Computed values

Formula & Space group & System & Functional & Result \\
\hline
Y₃Zr₂N₄ & P3̄m1, trigonal & neutral zirconium vacancy, relative to the pure elements, supercell of 36 atoms & DFT (PBEsol) & E_form 5.4 eV \\
InSb₃SeSTe₄ & Pm, monoclinic & - & PET-OMAD-S+D3(BJ) (machine-learned potential) & Hill shear modulus 19.25 GPa; Young's modulus E in the Hill approximation 50.66 GPa; ω_max(Γ) of the simulation cell 224.5 cm^-1; excess enthalpy over a mechanical mixture of Pm InSb₃S₂Te₄ and Pm InSb₃Se₂Te₄ 2.138 meV atom⁻¹; VRH Poisson's ratio 0.316 \\
WPtNi₂ & I4̄m2, tetragonal & - & DFT (PBEsol) & lowest zone-centre optic mode frequency (negative when imaginary) 144.5 cm^-1 \\
TiVWFeCo8 & Cm & - & DFT (r2SCAN) & average DOS within approximately ±0.4 eV of the Fermi level 0.948 states/eV per atom \\